Simulation summary

We ran DFT (r2SCAN) on neutral interstitial S in TaWSSe3 (P3m1) (24-atom cell) (remark: doubtful: the average over energy may be far from the value at the Fermi level itself, and can even change the other way) and found that its density of states within about 0.4 eV of the Fermi level is 0.271 states/eV per atom. We ran AM05 on the Au-Zn-Cd compound Au2ZnCd (P2/m) and found that its volume is 16.7 Å³ per atom. We ran PBE+D3 on a (11-20)-oriented surface of Al3PAs2 (P3m1) (8.0 Å film) (remark: doubtful: it includes the strain energy of another functional's geometry) and found that its surface energy is 0.92 J/m². When HfInC2 (P2/m) is calculated with MS2 (remark: doubtful: it includes the strain energy of another functional's geometry), the formation energy is 0.38 eV per atom. We ran DFT (PBEsol) on the (11-20) surface of Zn5Se2Te3 (R3m) (4.2 Å film) and found that its ionization potential is 5.51 eV. When a Se atom occupying a P lattice site in indium aluminum phosphide (In3AlP4) (P-42m) (under -2.4% of biaxial strain in the (001) plane, 12.5% Se) is calculated with DFT (PBEsol), the lattice constant a is 5.655 Å, the lattice constant c is 6.018 Å, the mean distance from the doped site to its 4 nearest neighbours is 2.648 Å and the change in volume per atom is 2.069 %. When an ultrathin sheet of bismuth selenide (Bi2Se3) is calculated with DFT (PBE), the ionization potential is 5.97 eV. We ran DFT (PBE) on the (001) surface of Mo2C (Pbcn) (7.8 Å film) and found that its mean distance to the nearest neighbour is 2.071 Å, its distance between the film's outermost nuclei is 6.378 Å and its shortest distance between two atoms is 2.040 Å. We ran HSE06@PBE on WMo3Se7Te (P1) and found that its calculated widest gap near the Fermi level is 1.167 eV and its calculated gap between filled and empty levels is 1.167 eV. We ran PET-MAD-S 1.6 (machine-learned potential) on a (11-20)-oriented surface of Bi-Pd compound BiPd (P6_3/mmc) (8.5 Å film) and found that its surface energy is 0.79 J/m². We ran PET-OMat-S (machine-learned potential) on magnesium zinc sulfide (MgZn4S5) (R3m) and found that its volume is 20.8 Å³ per atom. We ran DFT-LDA on an ultrathin sheet of hafnium platinum selenide (HfPt2Se6) (C2/m) (2 layers) and found that its electron affinity is 4.96 eV. We ran DFT-LDA on a (11-20)-oriented surface of hafnium titanium tantalum nitride (HfTiTaN3) (P3m1) (6.1 Å film) and found that its calculated band gap is 0.00 eV. We ran DFT (PBE) on Ga2Al3As4Sb (Cm) and found that its calculated gap between filled and empty levels is 0.030 eV. When Mo8MnCoPt2Ni4 (I4/mmm) is calculated with DFT (PBEsol), the density is 11.77 g/cm³, the mean distance to the nearest neighbour is 2.601 Å, the lattice constant a is 5.273 Å, the lattice constant c is 15.29 Å, the mean distance from Co to its 12 nearest neighbours is 2.613 Å and the mean distance from Mn to its 12 nearest neighbours is 2.603 Å. We ran DFT (PBEsol) on tungsten molybdenum oxide (WMoO6) (Pmc2_1) and found that its hole mass (harmonic mean over directions) is 1.683 m_e.